Formula & System & Method & Remark & log10 of the net rate per site in s⁻¹ at 150 °C, ignoring competing reactions & log10 of the net rate per site in s⁻¹ at 250 °C, ignoring competing reactions & log10 of the net rate per site in s⁻¹ at 350 °C, ignoring competing reactions & log10 of the net rate per site in s⁻¹ at 450 °C, ignoring competing reactions \\
\hline
m-HfO2(-111) with surface hydroxyls present as bridging OH (2.3 nm⁻²) and terminal OH (2.3 nm⁻²) & reaction Mo(CO)6 → Mo(CO)5* + CO, 10 Pa gas pressure, 1.31 nm² cell & transition-state theory on ωB97M-V//r2SCAN+rVV10 & r2SCAN+rVV10 missed its lab check on sticking probabilities; with estimated vibrations & -5.2 & -4.3 & -3.7 & -3.2 \\